AgNi3 (space group Pm-3m, cubic) by PBEsol -> elastic stiffness coefficient c12 157.9 GPa, elastic stiffness coefficient c44 112.5 GPa, maximum spin magnetic moment on a single atom 0.508 μB, Poisson's ratio (Voigt–Reuss–Hill average) 0.316, isotropic aggregate VP 5.463 km s⁻¹, transverse acoustic velocity vT in polycrystalline form 2.833 km s⁻¹